DFT results

Formula	Space group	Method	Formation energy [eV/atom]
BaCaSr2Au8	C2/m	HSE	-0.68